DFT-HSE06 run on Au2CoSn [Fm-3m] (remark: not the ground state) finished: theoretical bandgap = 0.00 eV
DFT-PBEsol run on BaLaNiSbO6 [Cm] (remark: doubtful) finished: reciprocal of the direction-averaged inverse hole effective mass = 1.715 m0
DFT-HSE06 run on BiGaCl6 [R-3] finished: K0 = 24 GPa
DFT-PBEsol run on Mn4N [Pm-3m], uniaxial [111] strain of +0.8% (remark: doubtful) finished: total magnetic moment per atom = 0.30 μB per atom [experiment: unstrained Mn4N (ε, Pm-3m): saturation moment per atom = 0.234 μB (77 K)]